Computed values

We ran r2SCAN shifted to the HSE06 gap on RbSr₂SbO₅ [No. 71] and found that its threshold energy for direct absorption of 1 per micrometer is 4.99 eV, its computed absorption onset relative to the band gap is 0.74 eV, its threshold energy for direct absorption of 10 per micrometer is 5.62 eV, its direct absorption coefficient at 589 nm is 0.00 per μm and its theoretical maximum power conversion efficiency of a 0.5 μm thick solar cell from direct absorption is 0.0 %.